DFT results

film of trigonal BaMg$_{2}$Sb$_{2}$(0001) on tetragonal PbTiO$_{3}$(100) | r2SCAN+rVV10 with HSE06 band edges | valence band offset E$_{v}$(BaMg$_{2}$Sb$_{2}$) − E$_{v}$(PbTiO$_{3}$) 2.41 eV | conduction band offset E$_{c}$(BaMg$_{2}$Sb$_{2}$) − E$_{c}$(PbTiO$_{3}$) 0.720 eV